{"formula": "alpha-Al₂O₃", "case": "nearest-neighbor Hf_Al–Y_Al pair, lowest-energy structure taken separately for each charge", "xc": "DD-r2SCAN", "remark": "not checked against measurements", "(+/0) charge transition level above the VBM [eV]": 7.63, "pressure dependence of the (+1/0) level above EV, d(ET − EV)/dP [meV/GPa]": 14, "∂(E_CBM − ε(+1/0))/∂P [meV/GPa]": 37}
{"formula": "SiO₂/Si(001) interface", "case": "Si atom (bonded to 4 O at 1.60 to 1.63 Å; bonded to the added O; 3.1 Å into the amorphous SiO2 from the interface) at a Si dangling bond (backed by three O) with added OH (charge 0; 2.6 Å into the amorphous SiO2 from the interface) in a stack", "xc": "HSE06 ΔSCF", "remark": "atoms' shifts narrowly missed their lab check; one small model of the interface; the frozen core made Si's shifts 12% too large in test molecules", "Si 2p core-level shift relative to the same atom in the defect-free structure [eV]": 0.53}